Computed values

formula	space group	system	method	remark	result	experimental value
tetragonal CuZn<sub>2</sub>GaTe<sub>4</sub>	I-4	no spin	r2SCAN meta-GGA	-	computed E<sub>gap</sub> 0.94 eV	-
zinc-blende GaN	F-43m	(110) surface	HSE06, as a correction to r2SCAN+rVV10	-	IP (HSE06) 6.51 eV; EA (HSE06) 3.46 eV	GaN (P63mc): ionisation energy = 7.5 eV (p-type; sum of electron affinity and band gap); GaN (wurtzite, P63mc): electron affinity = 4.1 eV (298 K)
hexagonal Sc<sub>6</sub>CoTe<sub>2</sub>(11-20)	P-62m	-	r2SCAN meta-GGA	-	surface energy 0.93 J m⁻²	-
Ge5Te6	R-3m	-	HSE06 hybrid DFT	-	ρ 6.17 g/cc; E<sub>hull</sub> (compound itself excluded from the hull) 53 meV atom⁻¹	-
orthorhombic LaSe<sub>2</sub>S	Cmcm	-	r2SCAN+D4	-	modulus of elasticity in shear 28 GPa; E 72 GPa	-
SrZn2As2	Pnma	-	HSE06 hybrid DFT	-	computed E<sub>gap</sub> 1.08 eV	-
orthorhombic Y<sub>4</sub>SiC<sub>2</sub>	Cmcm	-	r2SCAN+rVV10	the magnetic order is undecided	total magnetic moment per atom 0.06 μ_B/atom	-
rhombohedral Pb<sub>3</sub>Bi<sub>2</sub>Te<sub>2</sub>S<sub>4</sub>(0001)	R-3m	-	r2SCAN+rVV10	-	valence band maximum below the vacuum level 5.39 eV	-
K2Zn3O4	C2/c	-	the study of doping limits (r2SCAN, against HSE06's band edges)	-	CBM energy minus n-type Fermi-level pinning energy -0.37 eV; p-type pinning level E<sub>pin</sub> − E<sub>VBM</sub> 0.25 eV	-
MgB2C2	Cmce	-	r2SCAN+rVV10	-	ρ 2.45 g/cc; E<sub>hull</sub> (compound itself excluded from the hull) -115 meV atom⁻¹; crystal binding energy relative to isolated atoms 6.19 eV/atom	-
trigonal Ba<sub>2</sub>La<sub>3</sub>Ti<sub>3</sub>NbO<sub>15</sub>	P3c1	-	DD-r2SCANH with spin-orbit coupling	-	computed E<sub>gap</sub> 4.91 eV	-
tetragonal LaAuO	P4/nmm	-	r2SCAN+rVV10	-	bulk modulus B<sub>0</sub> 84 GPa	-